* YRu₂ (P6₃/mmc, #194), (10-13) surface: r2SCAN+rVV10 surface energy per unit area 2.30 J/m²
* Ni₇PdSi₈ (P-1, #2), (010) surface, NM calculation: DFT-r2SCAN surface energy per unit area 1.81 J/m²